r2SCAN+rVV10 gives PdTeO3 (space group C2/m, no. 12) a m_h* (5° from a) of 0.60 m_e, a m_h* along b of 3.4 m_e and a hole effective mass at 5° from the normal to the ab plane of 11 m_e.